Computed values

| Formula | Case | Functional | Remark | Harmonic wavenumber [cm^-1] |
|---|---|---|---|---|
| alpha-cristobalite SiO2 (101) surface carrying 4.9 × 10¹⁴ single silanols/cm² | band of the O-H stretch of hydrogen-bonded OH bonded to Si (one mode per cell) at the reacting site before the step Hf-O-H* + SiMe3(NMe2) → Hf-O-SiMe3* + HNMe2 (earlier: HfCl4 binds at O-H and loses Cl as HCl, then H2O replaces the grafted group's Cl with OH, releasing HCl (three times)), cell area 1.6 nm² | rev-vdW-DF2 | such values missed their lab check in r2SCAN+rVV10 | 3198 |